Simulation summary

| Formula | Symmetry | Case | Method | Remark | Result |
|---|---|---|---|---|---|
| Hg3Zn4Te7 | Cm | - | DFT (r2SCAN) | - | formation energy -0.4 eV per atom |
| C10H4F2O2Se | Pnma | - | DFT (LDA) | - | electron effective mass 2.87 electron masses |
| BaMgC2N4 | R-3m | - | PET-OMat-S (machine-learned potential) | - | volume 16 Å³ per atom |
| Al3MoRu2 | P4/mmm | - | DFT (r2SCAN) | - | density 7.550 g/cm³; mean distance to the nearest neighbour 2.571 Å; lattice constant a 2.959 Å; lattice constant c 9.522 Å; mean distance from the Al site to its 8 nearest neighbours 2.631 Å |
| Pu4As3P | Pm-3m | - | hybrid DFT (HSE06) | doubtful: the cells may be in different spin or electronic states, so their differences needn't come from the stated change | magnetic moment 2.5 μB per atom |
| ErSnO | P4/nmm | - | DFT-PBEsol | - | volume 20 Å³ per atom |
| Pt2Ni3AgAl6 | Amm2 | - | rev-vdW-DF2 | - | theoretical band gap 0.0 eV |
| Sr3NiSb2O9 | P-3m1 | - | optB88-vdW | - | magnetic moment 0.1 μB per atom |
| BaHSI | P63mc | - | DFT (r2SCAN) | - | bulk modulus 19 GPa |
| Ti6NbAl5 | Cmmm | +2.4% biaxial strain in the (010) plane, other dimensions held | rMS-RPBEl | doubtful: the average over energy may be far from the value at the Fermi level itself, and can even change the other way | density of states within about 0.4 eV of the Fermi level 0.852 states/eV per atom |
| BaCd3O4 | Cmmm | - | PET-OMat-S (machine-learned potential) | without LO-TO splitting | highest zone-center phonon 497 cm⁻¹ |
| RuNiCu | Imm2 | - | DFT-PBEsol | - | volume 12 Å³ per atom |
| PbIn2Te4 | I422 | at the lattice parameters of BaIn2Te4 | DFT-PBEsol | - | hole mass (harmonic mean over directions) 0.322 m_e |
| Co2ZrSi2 | I4/mmm | (100) in-plane biaxial strain of -1.5% | DFT-PBEsol | - | density of states within about 0.2 eV of the Fermi level 0.530 states/eV per atom; energy relative to the unstrained cell 7.153 meV/atom; mean in-plane stress, positive in tension -5.797 GPa |
| V2Ir3Zn | P4/mmm | - | DFT (r2SCAN) | - | formation energy -0.5 eV per atom |
| SnGeSe2 | P21/m | - | hybrid DFT (HSE06) | - | theoretical band gap 1.0 eV |
| Ti5Mg3 | Cmmm | - | PET-MAD-S 1.6 (machine-learned potential) | - | volume 19 Å³ per atom |
| Zr3VGa2C2 | P-3m1 | - | PET-OMat-S (machine-learned potential) | - | lowest optical phonon at the zone centre (negative if imaginary) 39.96 cm⁻¹ |
| Ga7AlSe5S3 | P3m1 | at 1 GPa | HSE06+D3 | - | theoretical band gap 1.9 eV |
| RbKPb2Bi2 | P3m1 | - | MGGAC | - | theoretical band gap 0.4 eV |
| SiH3F2NOS | P-1 | under 0.5 GPa pressure | rVV10 | doubtful | hole mass (harmonic mean over directions) 5.115 m_e |
| MgScNO | Pbcm | - | DD-r²SCANH | - | theoretical band gap 3.3 eV |
| Y3RhAgPdGa3 | P-6 | - | DFT-PBEsol | - | volume 19 Å³ per atom |
| NaSnF2I | P21/m | - | DFT (r2SCAN) | - | volume 23 Å³ per atom |